Simulation summary

With GGA-PBEsol, we obtain for BaHfIr6Si4 [P6/mmm] (remark: doubtful) a density of states within about 0.4 eV of the Fermi energy of 0.359 states/eV per atom.
With SCAN, we obtain for trigonal Mn1 Pt1 Se2 [No. 164] a density of states within about 0.4 eV of the Fermi energy of 0.599 states/eV per atom and a maximum spin magnetic moment on a single atom of 4.097 μB.
With GFN1-xTB (tight binding), we obtain for AlB5As6 [Amm2] (at 1 GPa) a density of states within about 0.4 eV of the Fermi energy of 0.108 states/eV per atom.
Calculations on trigonal S2 Se1 Sn2 Te1 [No. 156] (in the Mo2S2SeTe lattice) with r2SCAN+rVV10 (remark: doubtful) yield a density of states within about 0.4 eV of the Fermi energy of 0.386 states/eV per atom.
Calculations on Ni4In7Sb [R3m] (-1.2% biaxial strain in the (0001) plane) with GGA-PBE yield a density of states within about 0.4 eV of the Fermi energy of 0.440 states/eV per atom, an elastic strain energy of 2.345 meV/atom and a ⟨σ∥⟩ (tension positive) of -1.570 GPa.
With GGA-PBE, we obtain for trigonal C2 Si1 Ta1 [No. 156] a density of states within about 0.4 eV of the Fermi energy of 0.217 states/eV per atom.
Calculations on CoNi3W8 [Pm-3m] with r²SCAN yield a density of states within about 0.4 eV of the Fermi energy of 0.985 states/eV per atom, a degree of spin polarisation around EF of -10.32 % and a maximum spin magnetic moment on a single atom of 1.446 μB.
Calculations on Ni2Si [Pnma] with LDA yield a density of states within about 0.4 eV of the Fermi energy of 0.410 states/eV per atom.
Calculations on L10 iron palladium (nonmagnetic calculation) with GGA-PBEsol yield a density of states within about 0.4 eV of the Fermi energy of 2.193 states/eV per atom and a ΔE relative to the FM-initialized calculation of 730.9 meV per Fe atom.
With vdW-DF-cx, we obtain for orthorhombic Ge1 Si7 W4 [No. 38] (P = 4 GPa) a density of states within about 0.4 eV of the Fermi energy of 0.124 states/eV per atom.
With PBE+D3(BJ), we obtain for monoclinic S1 Te1 W1 [No. 6] a density of states within about 0.4 eV of the Fermi energy of 0.299 states/eV per atom.
With r²SCAN, we obtain for monoclinic Ag5 Cu1 Sn2 [No. 11] (-1.2% uniaxial strain parallel to [001]) a density of states within about 0.4 eV of the Fermi energy of 0.240 states/eV per atom.
With LDA, we obtain for hexagonal Al1 B2 N3 [No. 187] a density of states within about 0.4 eV of the Fermi energy of 0.096 states/eV per atom.
Calculations on trigonal C1 Ge5 Si6 [No. 156] (P = 6 GPa) with PW91 yield a density of states within about 0.4 eV of the Fermi energy of 0.086 states/eV per atom.
Calculations on Fe4AsP [P4mm] (-2.4% biaxial strain in the (001) plane) with GGA-PBEsol yield a density of states within about 0.4 eV of the Fermi energy of 0.999 states/eV per atom, a maximum spin magnetic moment on a single atom of 1.690 μB and a ⟨σ∥⟩ (tension positive) of -6.682 GPa.
Calculations on rhombohedral N7 Ti4 V2 Zr1 [No. 160] with WC yield a density of states within about 0.4 eV of the Fermi energy of 0.525 states/eV per atom.
Calculations on orthorhombic Al9 Ta2 Ti1 [No. 69] (+1.5% isotropic strain within the (001) plane) with GGA-PBEsol yield a density of states within about 0.4 eV of the Fermi energy of 0.270 states/eV per atom, an elastic strain energy of 7.036 meV/atom and a ⟨σ∥⟩ (tension positive) of 4.683 GPa.
With LDA, we obtain for rhombohedral Co7 Mo3 Ti3 [No. 160] (-1.5% isotropic strain within the (11-20) plane) a density of states within about 0.4 eV of the Fermi energy of 1.347 states/eV per atom.
With GFN1-xTB (tight binding), we obtain for orthorhombic Mo1 Re1 S8 W2 [No. 25] (+0.75% isotropic strain within the (010) plane) (remark: doubtful: it relaxed to a cell whose proportions differ from the given one's by over 8%) a density of states within about 0.4 eV of the Fermi energy of 0.215 states/eV per atom, an elastic strain energy of 1.069 meV/atom and a ⟨σ∥⟩ (tension positive) of 1.410 GPa.
Calculations on Cu2SSe [P3m1] (+1.5% uniaxial strain along [0001]) with LDA yield a density of states within about 0.4 eV of the Fermi energy of 0.350 states/eV per atom.
With r²SCAN, we obtain for trigonal Nb1 P2 Ta1 [No. 156] a density of states within about 0.4 eV of the Fermi energy of 0.454 states/eV per atom.
Calculations on Ni4Cu3Al7 [P3m1] with LDA yield a density of states within about 0.4 eV of the Fermi energy of 0.689 states/eV per atom, a degree of spin polarisation around EF of -25.56 % and a maximum spin magnetic moment on a single atom of 0.590 μB.
With r²SCAN, we obtain for orthorhombic Nb1 W1 [No. 65] a density of states within about 0.4 eV of the Fermi energy of 0.673 states/eV per atom.
Calculations on trigonal Mo1 N3 Nb2 [No. 164] with GGA-PBE yield a density of states within about 0.4 eV of the Fermi energy of 0.609 states/eV per atom.